formula	system	theory	remark	core-level O 1s binding-energy shift (relative to its element's mean in the defect-free film) [eV]
amorphous InGaZnO4	O atom (neighbours Ga at 1.86 Å (which has 4 O), Zn at 1.95 Å (4 O), In at 2.13 Å (6 O); 1.99 Å from the defect) at an O vacancy (charge +2; the missing O was bonded to 2 Ga and 1 Zn; nearest metals Ga at 2.1 Å, Zn at 2.2 Å, Ga at 2.6 Å, Zn at 3.0 Å and In at 3.2 Å)	HSE06 ΔSCF on r2SCAN geometries	not checked against measurements; a learned potential made the glass; without the cell's charged background, about 0.2 eV higher per unit of positive charge	0.29